Calculated properties

PBE+U run on V₃Ti₂NaO₈ (Cm) finished: ΔEf = -2.7 eV/atom